1. hexagonal Ag3Pt2Sc3 (space group P-62m), (10-10)-oriented surface, 18.8 Å film: PBEsol near-Fermi-level density of states (DOS, window half-width ≈ 0.2 eV) 0.678 states/eV per atom
2. tetragonal AgTiZr (space group I4mm): r²SCAN near-Fermi-level density of states (DOS, window half-width ≈ 0.2 eV) 0.597 states/eV per atom, mean carrier speed at the Fermi energy 3.621 10⁵ m/s
3. hexagonal Al3Ir (space group P63/mmc), (0001)-oriented surface, 11.6 Å film: LDA near-Fermi-level density of states (DOS, window half-width ≈ 0.2 eV) 0.508 states/eV per atom
4. monoclinic NdP5 (space group P21/m), (001)-oriented surface, 10.4 Å film: N12 (remark: doubtful: the result may owe much to the strain of another method's geometry) near-Fermi-level density of states (DOS, window half-width ≈ 0.2 eV) 0.457 states/eV per atom
5. monoclinic TaHf5C6 (space group C2/m), (010)-oriented surface, 4.9 Å film: r²SCAN near-Fermi-level density of states (DOS, window half-width ≈ 0.2 eV) 0.410 states/eV per atom
6. tetragonal NbYSi (space group I4/mmm), (100)-oriented surface, 5.9 Å film: PBEsol near-Fermi-level density of states (DOS, window half-width ≈ 0.2 eV) 1.101 states/eV per atom
7. Y3NiIn5 (space group P-62m): PBEsol near-Fermi-level density of states (DOS, window half-width ≈ 0.2 eV) 0.355 states/eV per atom, Hill shear modulus 48.46 GPa, polycrystalline Young's modulus (Hill) 120.1 GPa, elastic constant C11 132.4 GPa, elastic constant C12 48.02 GPa, elastic constant C13 53.78 GPa
8. NiAl5 (space group P4/mmm), (110) surface, 3.9 Å film: r²SCAN+rVV10 (remark: doubtful) near-Fermi-level density of states (DOS, window half-width ≈ 0.2 eV) 0.403 states/eV per atom